Computed values

At the DFT-HSE06 level, MnTa (space group Pm-3m) shows an average DOS within approximately ±0.2 eV of the Fermi level of 0.169 states/eV per atom and a mean carrier speed at the Fermi energy of 8.793 10⁵ m/s.
At the LDA+SOC level, PdNbS2 (space group P-6m2) shows an average DOS within approximately ±0.2 eV of the Fermi level of 0.459 states/eV per atom and a mean carrier speed at the Fermi energy of 3.760 10⁵ m/s.
At the rVV10 level, GaCuLaSc (space group F-43m) shows an average DOS within approximately ±0.2 eV of the Fermi level of 1.026 states/eV per atom and a mean carrier speed at the Fermi energy of 2.003 10⁵ m/s.
According to DFT (LDA), ZnPd3 (space group Pm-3m) (under biaxial strain of -1.5% in the (001) plane) has an average DOS within approximately ±0.2 eV of the Fermi level of 0.979 states/eV per atom, a mean carrier speed at the Fermi energy of 3.735 10⁵ m/s, a strain energy Es of 2.873 meV atom⁻¹ and a ⟨σ∥⟩ (tension positive) of -2.173 GPa.